r2SCAN+U shifted to the HSE06 gap run on trigonal Ba1 F6 Mg1 V1 in P3̄1c finished: onset of direct absorption at 1 per μm = 5.01 eV, computed onset above band gap = 1.63 eV, onset of direct absorption at 10 per μm = 9.23 eV, direct absorption at 589 nm = 0.00 per μm, efficiency of an ideal solar cell 0.5 μm thick by direct absorption = 0.0 %